DFT results

crystal	symmetry	method	net magnetic moment μ [Bohr magnetons per atom]
CsFeVO₄	I4̄	GGA-PBE	0.57
Gd₆WO₁₂	R3̄	r2SCAN+U	0.00